First-principles data

compound & space group & theory & result \\
\hline
LiTa6C6F2 & No. 51 & r2SCAN & E_f -1.17 eV atom⁻¹ \\
RbF (100) [Fm-3m] on top of BaTiO3 (100) [P4mm], coincidence cell 2 & - & r2SCAN+rVV10 with HSE06 band edges & VBM of RbF relative to BaTiO3 -1.92 eV; CBM of RbF relative to BaTiO3 2.54 eV \\
Fm-3m Rb2O(111) on P63/mmc Na3P(0001) & - & r2SCAN+rVV10 with HSE06 band edges & VBM of Rb2O relative to Na3P -1.44 eV; CBM of Rb2O relative to Na3P 0.146 eV \\
Ti5Zn2GaN2 & No. 187 & r2SCAN & average volume per atom 13.7 A^3/atom \\